Computed values

Hg$_{3}$AsI$_{3}$ (Pm, no. 6) by HSE12 → electron effective mass 0.12 m0
BaBi2Nb2O9 (I4/mmm) by r2SCAN+D3(BJ) → electron effective mass 0.45 m0
NbRu$_{2}$Li (Fm-3m, no. 225), keeping the NbRu$_{2}$Zn lattice by HSE12 → computed energy band gap 0.00 eV
triiron boride (Pnma, no. 62), +2% (010) biaxial strain, out-of-plane dimension fixed by HSE → average DOS within approximately ±0.4 eV of the Fermi level 0.282 states/eV per atom, spin polarization near E$_{F}$ -26.93 %, largest single-site spin moment (m$_{max}$) 2.975 Bohr magnetons
MgLa3N (Pmmm) by GGA-PBEsol → atomic volume 26.8 Å³/atom
InB2NSb2 (P3m1), on the lattice of GaB2NSb2 by r²SCAN → bulk modulus B$_{0}$ 144 GPa
CaFeSb$_{2}$O$_{6}$ (R3, no. 146) by LDA+U → largest single-site spin moment (m$_{max}$) 3.602 Bohr magnetons
SrSnS$_{2}$ (Pmc2$_{1}$, no. 26) by AM05 → computed smallest direct gap 0.214 eV